Simulation summary

NiSY2(010) surface [Cmcm] / the study of adsorption in HSE06 (starting from r2SCAN's structures) / E_ads(H) from HSE06 -0.99 eV / energy of adsorption of CO from the Heyd–Scuseria–Ernzerhof (HSE06) functional -2.252 eV / HSE06 adsorption energy difference E_ads(H) − E_ads(CO) 1.26 eV
Nb2Pt3 [Immm], (110) surface / the study of adsorption in HSE06 (starting from r2SCAN's structures) / E_ads(H) from HSE06 -0.87 eV / energy of adsorption of CO from the Heyd–Scuseria–Ernzerhof (HSE06) functional -2.14 eV / HSE06 adsorption energy difference E_ads(H) − E_ads(CO) 1.27 eV